{"compound": "CuIn3As2S2", "space_group": "P-4m2", "method": "r2SCAN meta-GGA", "remark": "without LO-TO splitting", "top optical phonon [cm⁻¹]": 295}
{"compound": "Ga4Al3NAs6", "space_group": "R3m", "method": "MACE-MPA-0 (machine-learned potential)", "remark": "without LO-TO splitting", "top optical phonon [cm⁻¹]": 577}
{"compound": "PbZnSn2SeS3", "space_group": "Cm", "method": "PET-OMat-S (machine-learned potential)", "remark": "doubtful: it relaxed to a cell whose proportions differ from the given one's by over 8%; without LO-TO splitting", "top optical phonon [cm⁻¹]": 292}
{"compound": "LiAlTiSe4", "space_group": "I-4", "method": "GGA-PBEsol", "remark": "without LO-TO splitting", "top optical phonon [cm⁻¹]": 353}